First-principles data

| compound | case | method | remark | result |
|---|---|---|---|---|
| the reaction Co(CH3C(O)CHC(CH2)O)* → Co* + CH3C(O)CHC(CH2)O* on Si-terminated CoSi2(111) | - | harmonic transition-state theory on r2SCAN+rVV10//rev-vdW-DF2 | the same calculation in rev-vdW-DF2 missed its lab check on barriers; the saddle has no imaginary mode on a rigid slab; the surface itself rearranges; the barrier may be too low, as DFT didn't follow the whole path | log10(k_1/s⁻¹), forward step, T = 200 °C 2.6; log10(k_1/s⁻¹), forward step, T = 300 °C 4.2; log10(k_1/s⁻¹), forward step, T = 400 °C 5.3; lg(k_rev/s⁻¹) at 300 °C, site-normalised, unit coverages 2.7 |
| reaction Co(tmeda)Cl* → CoCl* + tmeda* on Al/Co-terminated CoAl(110) | tmeda: tetramethylethylenediamine | harmonic transition-state theory on r2SCAN+rVV10//rev-vdW-DF2 | the same calculation in rev-vdW-DF2 missed its lab check on barriers; the energy of spin polarization is rev-vdW-DF2's; may be too high, as its change with spin is borrowed; only an estimate, as no saddle converged; the slab's lower magnetic state isn't used | log10(k_1/s⁻¹), forward step, T = 200 °C 4.2; log10(k_1/s⁻¹), forward step, T = 300 °C 5.7; log10(k_1/s⁻¹), forward step, T = 400 °C 6.8 |
| splitting of surface-bound SiF3N(CH3)2 into surface-bound SiF2N(CH3)2 and one fluorine adatom on the molybdenum/silicon-terminated (110) face of tetragonal MoSi2 | - | harmonic transition-state theory on rev-vdW-DF2 | this method missed its lab check on barriers; DFT didn't follow the whole path | log10(k_1/s⁻¹), forward step, T = 200 °C 8.0; log10(k_1/s⁻¹), forward step, T = 300 °C 8.7; log10(k_1/s⁻¹), forward step, T = 400 °C 9.2; lg(k_rev/s⁻¹) at 300 °C, site-normalised, unit coverages 3.7; log10 of the fraction of gas-phase collisions with the surface that lead to reaction at 300 °C -3.7 |
| the reaction Ta(CH2)(CH3)2Cl2* → Ta(CH3)2Cl2* + CH2* on Si-terminated TaSi2(10-12) | - | harmonic transition-state theory on r2SCAN+rVV10//rev-vdW-DF2 | the same calculation in rev-vdW-DF2 missed its lab check on barriers; the barrier may be far too high, as the path may not begin at the reactant's lowest pose | log10(k_1/s⁻¹), forward step, T = 200 °C 0.1; log10(k_1/s⁻¹), forward step, T = 300 °C 2.3; log10(k_1/s⁻¹), forward step, T = 400 °C 3.8 |
| the reaction Me-amd* → CH3NC(CH3)NCH2* + H* on Rh(111) | Me-amd: N,N'-dimethylacetamidinate | harmonic transition-state theory on r2SCAN+rVV10//rev-vdW-DF2 | the same calculation in rev-vdW-DF2 missed its lab check on barriers; the slab's lower magnetic state isn't used | log10(k_1/s⁻¹), forward step, T = 200 °C 9.9; log10(k_1/s⁻¹), forward step, T = 300 °C 10.5; log10(k_1/s⁻¹), forward step, T = 400 °C 10.9; lg(k_rev/s⁻¹) at 300 °C, site-normalised, unit coverages 5.6 |
| HCOOH* → HCOO* + H* on Ir(111) | - | harmonic transition-state theory on optB88-vdW//rev-vdW-DF2 | the same calculation in rev-vdW-DF2 missed its lab check on barriers | log10(k_1/s⁻¹), forward step, T = 200 °C 10.2; log10(k_1/s⁻¹), forward step, T = 300 °C 10.7; log10(k_1/s⁻¹), forward step, T = 400 °C 11.0; lg(k_rev/s⁻¹) at 300 °C, site-normalised, unit coverages 5.2; log10 of the fraction of gas-phase collisions with the surface that lead to reaction at 300 °C -0.2 |
| reaction cyclo[C(CH2CH3)CH2CH2CHCH]* → EtCpH* + H* on Ni/Si-terminated NiSi(111) | EtCpH: 1-ethylcyclopentadiene | harmonic transition-state theory on optB88-vdW//rev-vdW-DF2 | the same calculation in rev-vdW-DF2 missed its lab check on barriers | log10(k_1/s⁻¹), forward step, T = 200 °C -0.2; log10(k_1/s⁻¹), forward step, T = 300 °C 2.1; log10(k_1/s⁻¹), forward step, T = 400 °C 3.7; lg(k_rev/s⁻¹) at 300 °C, site-normalised, unit coverages 3.4 |
| reaction Ir(Me-amd)(CO)2* → Ir(Me-amd)(CO)* + CO* on Si-terminated IrSi(011) (axes b < a < c) | Me-amd: N,N'-dimethylacetamidinate | harmonic transition-state theory on RPBE//rev-vdW-DF2 | - | log10(k_1/s⁻¹), forward step, T = 200 °C 8.5; log10(k_1/s⁻¹), forward step, T = 300 °C 9.4; log10(k_1/s⁻¹), forward step, T = 400 °C 10.1; lg(k_rev/s⁻¹) at 300 °C, site-normalised, unit coverages 4.4; log10 of the fraction of gas-phase collisions with the surface that lead to reaction at 300 °C -0.2 |
| surface step N(CH3)2* + O* → CH3NCH2* + OH* on the (0001) face of ruthenium | - | harmonic transition-state theory on optB88-vdW//rev-vdW-DF2 | the same calculation in rev-vdW-DF2 missed its lab check on barriers | log10 of the forward rate constant in s⁻¹ at 200 °C, per site at unit coverages -1.5; log10 of the forward rate constant in s⁻¹ at 300 °C, per site at unit coverages 1.0; log10 of the forward rate constant in s⁻¹ at 400 °C, per site at unit coverages 2.7; lg(k_rev/s⁻¹) at 300 °C, site-normalised, unit coverages 4.1 |
| the reaction NH2* → NH* + H* on Si-terminated tetragonal WSi2(112) | - | harmonic transition-state theory on RPBE//rev-vdW-DF2 | the surface itself rearranges | log10(k_1/s⁻¹), forward step, T = 200 °C -6.9; log10(k_1/s⁻¹), forward step, T = 300 °C -3.6; log10(k_1/s⁻¹), forward step, T = 400 °C -1.3; lg(k_rev/s⁻¹) at 300 °C, site-normalised, unit coverages -1.8 |
| surface reaction CHC* → C2* + H* on the Al-terminated γ-TiAl(110) surface | - | harmonic transition-state theory on rev-vdW-DF2 | this method missed its lab check on barriers | log10(k_1/s⁻¹), forward step, T = 200 °C 1.0; log10(k_1/s⁻¹), forward step, T = 300 °C 3.2; log10(k_1/s⁻¹), forward step, T = 400 °C 4.7; lg(k_rev/s⁻¹) at 300 °C, site-normalised, unit coverages 3.9 |
| elementary step SiF2N(CH3)2* + * → SiFN(CH3)2* + F* on C54-TiSi2(111) with Si termination | - | harmonic transition-state theory on rev-vdW-DF2 | this method missed its lab check on barriers | log10(k_1/s⁻¹), forward step, T = 200 °C 5.0; log10(k_1/s⁻¹), forward step, T = 300 °C 6.5; log10(k_1/s⁻¹), forward step, T = 400 °C 7.6; lg(k_rev/s⁻¹) at 300 °C, site-normalised, unit coverages 12.8 |